According to HSE06, Be on C's site next to Si on C's site in C [Fd-3m] (charge -1, spin 1/2, about C3v symmetry, nucleus: C with 4 C at 1.53 to 1.55 Å, 4.95 Å from the atom with the most spin, mean of 3 alike) has a smallest-magnitude principal value of the ¹³C hyperfine tensor of 16.4 MHz, an intermediate-magnitude principal value of the ¹³C hyperfine tensor of 16.7 MHz, a ¹³C hyperfine principal value A_zz (largest in magnitude) of 22.3 MHz and a core contribution to A_iso(¹³C) of -1.49 MHz.